First-principles data

compound, system, method, remark, result
pair of neutral K and Zr atoms in vacuum, "lowest-lying state found, measured from the free-atom dissociation limit", scalar-relativistic CCSD(T), not checked against measurements, interaction energy (2.6 Å apart) 0.288 eV; interaction energy (2.8 Å apart) -0.038 eV
pair of neutral Cl and Ru atoms in vacuum, "lowest-lying state found, measured from the free-atom dissociation limit", scalar-relativistic LDA, not checked against measurements, interaction energy (0.25 Å apart) 8026.6 eV; interaction energy (0.3 Å apart) 5305.2 eV; interaction energy (0.35 Å apart) 3689.4 eV; interaction energy (0.4 Å apart) 2573.5 eV; interaction energy (0.45 Å apart) 1836.2 eV; interaction energy (0.5 Å apart) 1347.9 eV
an isolated pair of neutral Be and Hg atoms, "lowest electronic state found, relative to the separate atoms", scalar-relativistic PBE0, not checked against measurements, interaction energy (1.6 Å apart) 4.586 eV; interaction energy (1.8 Å apart) 2.059 eV; interaction energy (2 Å apart) 0.848 eV; interaction energy (2.2 Å apart) 0.284 eV; interaction energy (2.4 Å apart) 0.034 eV; interaction energy (2.6 Å apart) -0.066 eV
an isolated pair of neutral Al and Bi atoms, "lowest electronic state found, relative to the separate atoms", scalar-relativistic Hartree-Fock, "not checked against measurements; lacks spin-orbit coupling, which matters here", interaction energy (1.6 Å apart) 14.05 eV; interaction energy (1.8 Å apart) 6.734 eV; interaction energy (2 Å apart) 2.886 eV; interaction energy (2.2 Å apart) 0.861 eV; interaction energy (2.4 Å apart) 0.025 eV
an isolated pair of neutral Nb and Te atoms, "lowest electronic state found, relative to the separate atoms", scalar-relativistic MP2, not checked against measurements, interaction energy (0.8 Å apart) 614.0 eV; interaction energy (0.9 Å apart) 385.6 eV; interaction energy (1 Å apart) 252.5 eV; interaction energy (1.1 Å apart) 169.0 eV; interaction energy (1.2 Å apart) 113.7 eV; interaction energy (1.3 Å apart) 76.66 eV
pair of neutral Ga and Zr atoms in vacuum, "lowest-lying state found, measured from the free-atom dissociation limit", scalar-relativistic MP2, not checked against measurements, interaction energy (0.9 Å apart) 216.4 eV; interaction energy (1 Å apart) 139.3 eV; interaction energy (1.1 Å apart) 90.67 eV; interaction energy (1.2 Å apart) 59.26 eV; interaction energy (1.3 Å apart) 38.85 eV; interaction energy (1.4 Å apart) 25.53 eV
an isolated pair of neutral Nb and Ba atoms, "lowest electronic state found, relative to the separate atoms", scalar-relativistic ωB97M-V, not checked against measurements, interaction energy (0.35 Å apart) 8653.2 eV; interaction energy (0.4 Å apart) 5954.6 eV; interaction energy (0.45 Å apart) 4286.9 eV; interaction energy (0.5 Å apart) 3183.1 eV; interaction energy (0.6 Å apart) 1822.2 eV; interaction energy (0.7 Å apart) 1058.3 eV
pair of neutral P and Kr atoms in vacuum, "lowest-lying state found, measured from the free-atom dissociation limit", scalar-relativistic MP2, not checked against measurements, interaction energy (0.2 Å apart) 10137.2 eV; interaction energy (0.25 Å apart) 6261.5 eV; interaction energy (0.3 Å apart) 4069.1 eV; interaction energy (0.35 Å apart) 2785.4 eV; interaction energy (0.4 Å apart) 1998.3 eV; interaction energy (0.45 Å apart) 1484.9 eV
pair of neutral P and V atoms in vacuum, "lowest-lying state found, measured from the free-atom dissociation limit", scalar-relativistic LDA, not checked against measurements, interaction energy (0.15 Å apart) 11758.9 eV; interaction energy (0.2 Å apart) 6730.4 eV; interaction energy (0.25 Å apart) 4293.3 eV; interaction energy (0.3 Å apart) 2882.6 eV; interaction energy (0.35 Å apart) 1957.4 eV; interaction energy (0.4 Å apart) 1372.3 eV
pair of neutral Rb and Sb atoms in vacuum, "lowest-lying state found, measured from the free-atom dissociation limit", scalar-relativistic PBE0, not checked against measurements, interaction energy (0.7 Å apart) 957.1 eV; interaction energy (0.8 Å apart) 581.1 eV; interaction energy (0.9 Å apart) 362.2 eV; interaction energy (1 Å apart) 235.2 eV; interaction energy (1.1 Å apart) 158.0 eV; interaction energy (1.2 Å apart) 108.5 eV
pair of neutral Zn and Te atoms in vacuum, "lowest-lying state found, measured from the free-atom dissociation limit", scalar-relativistic Hartree-Fock, not checked against measurements, interaction energy (2.2 Å apart) 0.553 eV; interaction energy (2.4 Å apart) -0.169 eV
pair of neutral Ar and K atoms in vacuum, "lowest-lying state found, measured from the free-atom dissociation limit", scalar-relativistic Hartree-Fock, not checked against measurements, interaction energy (1 Å apart) 100.4 eV; interaction energy (1.1 Å apart) 71.75 eV; interaction energy (1.2 Å apart) 53.22 eV; interaction energy (1.3 Å apart) 40.61 eV; interaction energy (1.4 Å apart) 30.59 eV; interaction energy (1.5 Å apart) 22.66 eV